DFT results

crystal	symmetry	system	method	remark	ΔE_sub [eV]
SrAuAg	Pnma	substitutional Ca impurity at the Sr site, 1 out of 8	HSE06	doubtful: it includes the strain energy of another functional's geometry	0.09